First-principles data

Calculations on LiB₁₃C₂ (Imma) with r²SCAN yield a phonon contribution to the Helmholtz free energy (T = 50 K) of 131 meV atom⁻¹, a phonon contribution to the Helmholtz free energy (T = 100 K) of 131 meV atom⁻¹, a phonon contribution to the Helmholtz free energy (T = 200 K) of 129 meV atom⁻¹, a phonon contribution to the Helmholtz free energy (T = 298 K) of 125 meV atom⁻¹, a phonon contribution to the Helmholtz free energy (T = 600 K) of 87 meV atom⁻¹ and a phonon contribution to the Helmholtz free energy (T = 1000 K) of -9 meV atom⁻¹.

Calculations on wurtzite BeSe (P63mc) with r²SCAN yield a phonon contribution to the Helmholtz free energy (T = 50 K) of 60 meV atom⁻¹, a phonon contribution to the Helmholtz free energy (T = 100 K) of 58 meV atom⁻¹, a phonon contribution to the Helmholtz free energy (T = 200 K) of 48 meV atom⁻¹, a phonon contribution to the Helmholtz free energy (T = 298 K) of 30 meV atom⁻¹, a phonon contribution to the Helmholtz free energy (T = 600 K) of -63 meV atom⁻¹ and a phonon contribution to the Helmholtz free energy (T = 1000 K) of -243 meV atom⁻¹.

With r²SCAN, we obtain for potassium beryllium oxalate (Pnma) a phonon contribution to the Helmholtz free energy (T = 50 K) of 110 meV atom⁻¹, a phonon contribution to the Helmholtz free energy (T = 100 K) of 108 meV atom⁻¹, a phonon contribution to the Helmholtz free energy (T = 200 K) of 98 meV atom⁻¹, a phonon contribution to the Helmholtz free energy (T = 298 K) of 82 meV atom⁻¹, a phonon contribution to the Helmholtz free energy (T = 600 K) of 5 meV atom⁻¹ and a phonon contribution to the Helmholtz free energy (T = 1000 K) of -147 meV atom⁻¹.

With r²SCAN+U, we obtain for Ti2V4O9 (P-3c1) a phonon contribution to the Helmholtz free energy (T = 50 K) of 71 meV atom⁻¹, a phonon contribution to the Helmholtz free energy (T = 100 K) of 70 meV atom⁻¹, a phonon contribution to the Helmholtz free energy (T = 200 K) of 64 meV atom⁻¹, a phonon contribution to the Helmholtz free energy (T = 298 K) of 52 meV atom⁻¹, a phonon contribution to the Helmholtz free energy (T = 600 K) of -22 meV atom⁻¹ and a phonon contribution to the Helmholtz free energy (T = 1000 K) of -175 meV atom⁻¹.

Calculations on HfCo2Si2 (I4/mmm) with r²SCAN yield a phonon contribution to the Helmholtz free energy (T = 50 K) of 51 meV atom⁻¹, a phonon contribution to the Helmholtz free energy (T = 100 K) of 49 meV atom⁻¹, a phonon contribution to the Helmholtz free energy (T = 200 K) of 38 meV atom⁻¹, a phonon contribution to the Helmholtz free energy (T = 298 K) of 18 meV atom⁻¹, a phonon contribution to the Helmholtz free energy (T = 600 K) of -83 meV atom⁻¹ and a phonon contribution to the Helmholtz free energy (T = 1000 K) of -274 meV atom⁻¹.

Calculations on AgCsBr₂ (Cmcm) with r²SCAN+rVV10 yield a phonon contribution to the Helmholtz free energy (T = 50 K) of 11 meV atom⁻¹, a phonon contribution to the Helmholtz free energy (T = 100 K) of 0.0 meV atom⁻¹, a phonon contribution to the Helmholtz free energy (T = 200 K) of -38 meV atom⁻¹, a phonon contribution to the Helmholtz free energy (T = 298 K) of -88 meV atom⁻¹, a phonon contribution to the Helmholtz free energy (T = 600 K) of -286 meV atom⁻¹ and a phonon contribution to the Helmholtz free energy (T = 1000 K) of -609 meV atom⁻¹.

With r²SCAN, we obtain for ThNF (R-3m) a phonon contribution to the Helmholtz free energy (T = 50 K) of 52 meV atom⁻¹, a phonon contribution to the Helmholtz free energy (T = 100 K) of 50 meV atom⁻¹, a phonon contribution to the Helmholtz free energy (T = 200 K) of 38 meV atom⁻¹, a phonon contribution to the Helmholtz free energy (T = 298 K) of 17 meV atom⁻¹, a phonon contribution to the Helmholtz free energy (T = 600 K) of -86 meV atom⁻¹ and a phonon contribution to the Helmholtz free energy (T = 1000 K) of -279 meV atom⁻¹.

With r²SCAN, we obtain for Ba2CaCu2HgO6 (P4/mmm) a phonon contribution to the Helmholtz free energy (T = 50 K) of 47 meV atom⁻¹, a phonon contribution to the Helmholtz free energy (T = 100 K) of 44 meV atom⁻¹, a phonon contribution to the Helmholtz free energy (T = 200 K) of 29 meV atom⁻¹, a phonon contribution to the Helmholtz free energy (T = 298 K) of 5 meV atom⁻¹, a phonon contribution to the Helmholtz free energy (T = 600 K) of -108 meV atom⁻¹ and a phonon contribution to the Helmholtz free energy (T = 1000 K) of -315 meV atom⁻¹.

With r²SCAN, we obtain for MoBa₂O₅ (Pna2₁) a phonon contribution to the Helmholtz free energy (T = 50 K) of 56 meV atom⁻¹, a phonon contribution to the Helmholtz free energy (T = 100 K) of 53 meV atom⁻¹, a phonon contribution to the Helmholtz free energy (T = 200 K) of 39 meV atom⁻¹, a phonon contribution to the Helmholtz free energy (T = 298 K) of 17 meV atom⁻¹, a phonon contribution to the Helmholtz free energy (T = 600 K) of -89 meV atom⁻¹ and a phonon contribution to the Helmholtz free energy (T = 1000 K) of -286 meV atom⁻¹.

With r²SCAN, we obtain for SnZnBa (P6₃/mmc) a phonon contribution to the Helmholtz free energy (T = 50 K) of 17 meV atom⁻¹, a phonon contribution to the Helmholtz free energy (T = 100 K) of 9 meV atom⁻¹, a phonon contribution to the Helmholtz free energy (T = 200 K) of -21 meV atom⁻¹, a phonon contribution to the Helmholtz free energy (T = 298 K) of -63 meV atom⁻¹, a phonon contribution to the Helmholtz free energy (T = 600 K) of -236 meV atom⁻¹ and a phonon contribution to the Helmholtz free energy (T = 1000 K) of -527 meV atom⁻¹.

Calculations on Pd₂KO₃ (R-3m) with r²SCAN yield a phonon contribution to the Helmholtz free energy (T = 50 K) of 60 meV atom⁻¹, a phonon contribution to the Helmholtz free energy (T = 100 K) of 58 meV atom⁻¹, a phonon contribution to the Helmholtz free energy (T = 200 K) of 47 meV atom⁻¹, a phonon contribution to the Helmholtz free energy (T = 298 K) of 28 meV atom⁻¹, a phonon contribution to the Helmholtz free energy (T = 600 K) of -67 meV atom⁻¹ and a phonon contribution to the Helmholtz free energy (T = 1000 K) of -249 meV atom⁻¹.

With r²SCAN, we obtain for Pt₂Y₅O₁₂ (C2/m) a phonon contribution to the Helmholtz free energy (T = 50 K) of 64 meV atom⁻¹, a phonon contribution to the Helmholtz free energy (T = 100 K) of 62 meV atom⁻¹, a phonon contribution to the Helmholtz free energy (T = 200 K) of 54 meV atom⁻¹, a phonon contribution to the Helmholtz free energy (T = 298 K) of 37 meV atom⁻¹, a phonon contribution to the Helmholtz free energy (T = 600 K) of -49 meV atom⁻¹ and a phonon contribution to the Helmholtz free energy (T = 1000 K) of -219 meV atom⁻¹.

Calculations on CaGe4O9 (C2) with r²SCAN yield a phonon contribution to the Helmholtz free energy (T = 50 K) of 77 meV atom⁻¹, a phonon contribution to the Helmholtz free energy (T = 100 K) of 76 meV atom⁻¹, a phonon contribution to the Helmholtz free energy (T = 200 K) of 68 meV atom⁻¹, a phonon contribution to the Helmholtz free energy (T = 298 K) of 53 meV atom⁻¹, a phonon contribution to the Helmholtz free energy (T = 600 K) of -26 meV atom⁻¹ and a phonon contribution to the Helmholtz free energy (T = 1000 K) of -185 meV atom⁻¹.

With r²SCAN, we obtain for NaNdS₂O₈ (P-1) a phonon contribution to the Helmholtz free energy (T = 50 K) of 89 meV atom⁻¹, a phonon contribution to the Helmholtz free energy (T = 100 K) of 87 meV atom⁻¹, a phonon contribution to the Helmholtz free energy (T = 200 K) of 77 meV atom⁻¹, a phonon contribution to the Helmholtz free energy (T = 298 K) of 60 meV atom⁻¹, a phonon contribution to the Helmholtz free energy (T = 600 K) of -22 meV atom⁻¹ and a phonon contribution to the Helmholtz free energy (T = 1000 K) of -183 meV atom⁻¹.

Calculations on B2 CoGa (Pm-3m) with r²SCAN yield a phonon contribution to the Helmholtz free energy (T = 50 K) of 36 meV atom⁻¹, a phonon contribution to the Helmholtz free energy (T = 100 K) of 34 meV atom⁻¹, a phonon contribution to the Helmholtz free energy (T = 200 K) of 19 meV atom⁻¹, a phonon contribution to the Helmholtz free energy (T = 298 K) of -6 meV atom⁻¹, a phonon contribution to the Helmholtz free energy (T = 600 K) of -124 meV atom⁻¹ and a phonon contribution to the Helmholtz free energy (T = 1000 K) of -341 meV atom⁻¹.

With r²SCAN+rVV10, we obtain for TlK₂Br₃ (Immm) a phonon contribution to the Helmholtz free energy (T = 50 K) of 13 meV atom⁻¹, a phonon contribution to the Helmholtz free energy (T = 100 K) of 3 meV atom⁻¹, a phonon contribution to the Helmholtz free energy (T = 200 K) of -33 meV atom⁻¹, a phonon contribution to the Helmholtz free energy (T = 298 K) of -80 meV atom⁻¹, a phonon contribution to the Helmholtz free energy (T = 600 K) of -271 meV atom⁻¹ and a phonon contribution to the Helmholtz free energy (T = 1000 K) of -584 meV atom⁻¹.

Calculations on Rb₂PtI₆O₁₈ (R-3) with r²SCAN yield a phonon contribution to the Helmholtz free energy (T = 50 K) of 61 meV atom⁻¹, a phonon contribution to the Helmholtz free energy (T = 100 K) of 58 meV atom⁻¹, a phonon contribution to the Helmholtz free energy (T = 200 K) of 44 meV atom⁻¹, a phonon contribution to the Helmholtz free energy (T = 298 K) of 22 meV atom⁻¹, a phonon contribution to the Helmholtz free energy (T = 600 K) of -82 meV atom⁻¹ and a phonon contribution to the Helmholtz free energy (T = 1000 K) of -276 meV atom⁻¹.

With r²SCAN, we obtain for CaMg2Se3 (Immm) a phonon contribution to the Helmholtz free energy (T = 50 K) of 29 meV atom⁻¹, a phonon contribution to the Helmholtz free energy (T = 100 K) of 25 meV atom⁻¹, a phonon contribution to the Helmholtz free energy (T = 200 K) of 6 meV atom⁻¹, a phonon contribution to the Helmholtz free energy (T = 298 K) of -25 meV atom⁻¹, a phonon contribution to the Helmholtz free energy (T = 600 K) of -162 meV atom⁻¹ and a phonon contribution to the Helmholtz free energy (T = 1000 K) of -403 meV atom⁻¹.

Calculations on Sr₂AgB₂O₆ (C2/m) with r²SCAN yield a phonon contribution to the Helmholtz free energy (T = 50 K) of 82 meV atom⁻¹, a phonon contribution to the Helmholtz free energy (T = 100 K) of 80 meV atom⁻¹, a phonon contribution to the Helmholtz free energy (T = 200 K) of 69 meV atom⁻¹, a phonon contribution to the Helmholtz free energy (T = 298 K) of 51 meV atom⁻¹, a phonon contribution to the Helmholtz free energy (T = 600 K) of -38 meV atom⁻¹ and a phonon contribution to the Helmholtz free energy (T = 1000 K) of -208 meV atom⁻¹.

Calculations on La2TeF4 (R-3m) with r²SCAN yield a phonon contribution to the Helmholtz free energy (T = 50 K) of 36 meV atom⁻¹, a phonon contribution to the Helmholtz free energy (T = 100 K) of 33 meV atom⁻¹, a phonon contribution to the Helmholtz free energy (T = 200 K) of 16 meV atom⁻¹, a phonon contribution to the Helmholtz free energy (T = 298 K) of -12 meV atom⁻¹, a phonon contribution to the Helmholtz free energy (T = 600 K) of -138 meV atom⁻¹ and a phonon contribution to the Helmholtz free energy (T = 1000 K) of -364 meV atom⁻¹.

Calculations on CuLa₂S₄ (P2₁/c) with r²SCAN yield a phonon contribution to the Helmholtz free energy (T = 50 K) of 32 meV atom⁻¹, a phonon contribution to the Helmholtz free energy (T = 100 K) of 28 meV atom⁻¹, a phonon contribution to the Helmholtz free energy (T = 200 K) of 8 meV atom⁻¹, a phonon contribution to the Helmholtz free energy (T = 298 K) of -22 meV atom⁻¹, a phonon contribution to the Helmholtz free energy (T = 600 K) of -158 meV atom⁻¹ and a phonon contribution to the Helmholtz free energy (T = 1000 K) of -397 meV atom⁻¹.

With r²SCAN, we obtain for Sn2O(SO4) (P-421c) a phonon contribution to the Helmholtz free energy (T = 50 K) of 74 meV atom⁻¹, a phonon contribution to the Helmholtz free energy (T = 100 K) of 71 meV atom⁻¹, a phonon contribution to the Helmholtz free energy (T = 200 K) of 57 meV atom⁻¹, a phonon contribution to the Helmholtz free energy (T = 298 K) of 35 meV atom⁻¹, a phonon contribution to the Helmholtz free energy (T = 600 K) of -65 meV atom⁻¹ and a phonon contribution to the Helmholtz free energy (T = 1000 K) of -251 meV atom⁻¹.

Calculations on Ag₆SrO₄ (Pnna) with r²SCAN yield a phonon contribution to the Helmholtz free energy (T = 50 K) of 36 meV atom⁻¹, a phonon contribution to the Helmholtz free energy (T = 100 K) of 30 meV atom⁻¹, a phonon contribution to the Helmholtz free energy (T = 200 K) of 7 meV atom⁻¹, a phonon contribution to the Helmholtz free energy (T = 298 K) of -25 meV atom⁻¹, a phonon contribution to the Helmholtz free energy (T = 600 K) of -167 meV atom⁻¹ and a phonon contribution to the Helmholtz free energy (T = 1000 K) of -413 meV atom⁻¹.

Calculations on Cu₂CaO₄ (I4₁/a) with r²SCAN yield a phonon contribution to the Helmholtz free energy (T = 50 K) of 70 meV atom⁻¹, a phonon contribution to the Helmholtz free energy (T = 100 K) of 69 meV atom⁻¹, a phonon contribution to the Helmholtz free energy (T = 200 K) of 61 meV atom⁻¹, a phonon contribution to the Helmholtz free energy (T = 298 K) of 47 meV atom⁻¹, a phonon contribution to the Helmholtz free energy (T = 600 K) of -33 meV atom⁻¹ and a phonon contribution to the Helmholtz free energy (T = 1000 K) of -194 meV atom⁻¹.

With r²SCAN, we obtain for Sc4Se5S (C2/m) a phonon contribution to the Helmholtz free energy (T = 50 K) of 31 meV atom⁻¹, a phonon contribution to the Helmholtz free energy (T = 100 K) of 27 meV atom⁻¹, a phonon contribution to the Helmholtz free energy (T = 200 K) of 8 meV atom⁻¹, a phonon contribution to the Helmholtz free energy (T = 298 K) of -21 meV atom⁻¹, a phonon contribution to the Helmholtz free energy (T = 600 K) of -155 meV atom⁻¹ and a phonon contribution to the Helmholtz free energy (T = 1000 K) of -391 meV atom⁻¹.

Calculations on Er2O2(CN2) (P-3m1) with r²SCAN yield a phonon contribution to the Helmholtz free energy (T = 50 K) of 85 meV atom⁻¹, a phonon contribution to the Helmholtz free energy (T = 100 K) of 83 meV atom⁻¹, a phonon contribution to the Helmholtz free energy (T = 200 K) of 74 meV atom⁻¹, a phonon contribution to the Helmholtz free energy (T = 298 K) of 57 meV atom⁻¹, a phonon contribution to the Helmholtz free energy (T = 600 K) of -28 meV atom⁻¹ and a phonon contribution to the Helmholtz free energy (T = 1000 K) of -193 meV atom⁻¹.

With r²SCAN, we obtain for CaSnN2 (R-3m) a phonon contribution to the Helmholtz free energy (T = 50 K) of 61 meV atom⁻¹, a phonon contribution to the Helmholtz free energy (T = 100 K) of 60 meV atom⁻¹, a phonon contribution to the Helmholtz free energy (T = 200 K) of 52 meV atom⁻¹, a phonon contribution to the Helmholtz free energy (T = 298 K) of 36 meV atom⁻¹, a phonon contribution to the Helmholtz free energy (T = 600 K) of -50 meV atom⁻¹ and a phonon contribution to the Helmholtz free energy (T = 1000 K) of -221 meV atom⁻¹.

Calculations on Mg2CoV2O8 (Cmce) with r²SCAN+U yield a phonon contribution to the Helmholtz free energy (T = 50 K) of 76 meV atom⁻¹, a phonon contribution to the Helmholtz free energy (T = 100 K) of 75 meV atom⁻¹, a phonon contribution to the Helmholtz free energy (T = 200 K) of 68 meV atom⁻¹, a phonon contribution to the Helmholtz free energy (T = 298 K) of 55 meV atom⁻¹, a phonon contribution to the Helmholtz free energy (T = 600 K) of -21 meV atom⁻¹ and a phonon contribution to the Helmholtz free energy (T = 1000 K) of -175 meV atom⁻¹.

With r²SCAN, we obtain for γ-Si3N4 (Fd-3m) a phonon contribution to the Helmholtz free energy (T = 50 K) of 114 meV atom⁻¹, a phonon contribution to the Helmholtz free energy (T = 100 K) of 114 meV atom⁻¹, a phonon contribution to the Helmholtz free energy (T = 200 K) of 112 meV atom⁻¹, a phonon contribution to the Helmholtz free energy (T = 298 K) of 107 meV atom⁻¹, a phonon contribution to the Helmholtz free energy (T = 600 K) of 64 meV atom⁻¹ and a phonon contribution to the Helmholtz free energy (T = 1000 K) of -41 meV atom⁻¹.

With r²SCAN, we obtain for Co4Ni (I4/m) a phonon contribution to the Helmholtz free energy (T = 50 K) of 37 meV atom⁻¹, a phonon contribution to the Helmholtz free energy (T = 100 K) of 35 meV atom⁻¹, a phonon contribution to the Helmholtz free energy (T = 200 K) of 21 meV atom⁻¹, a phonon contribution to the Helmholtz free energy (T = 298 K) of -3 meV atom⁻¹, a phonon contribution to the Helmholtz free energy (T = 600 K) of -120 meV atom⁻¹ and a phonon contribution to the Helmholtz free energy (T = 1000 K) of -334 meV atom⁻¹.

Calculations on perovskite potassium trifluoromagnesate (Pm-3m) with r²SCAN yield a phonon contribution to the Helmholtz free energy (T = 50 K) of 49 meV atom⁻¹, a phonon contribution to the Helmholtz free energy (T = 100 K) of 48 meV atom⁻¹, a phonon contribution to the Helmholtz free energy (T = 200 K) of 36 meV atom⁻¹, a phonon contribution to the Helmholtz free energy (T = 298 K) of 16 meV atom⁻¹, a phonon contribution to the Helmholtz free energy (T = 600 K) of -86 meV atom⁻¹ and a phonon contribution to the Helmholtz free energy (T = 1000 K) of -279 meV atom⁻¹.

Calculations on Zn₂K₂RbF₇ (I4/mmm) with r²SCAN yield a phonon contribution to the Helmholtz free energy (T = 50 K) of 38 meV atom⁻¹, a phonon contribution to the Helmholtz free energy (T = 100 K) of 35 meV atom⁻¹, a phonon contribution to the Helmholtz free energy (T = 200 K) of 19 meV atom⁻¹, a phonon contribution to the Helmholtz free energy (T = 298 K) of -7 meV atom⁻¹, a phonon contribution to the Helmholtz free energy (T = 600 K) of -128 meV atom⁻¹ and a phonon contribution to the Helmholtz free energy (T = 1000 K) of -348 meV atom⁻¹.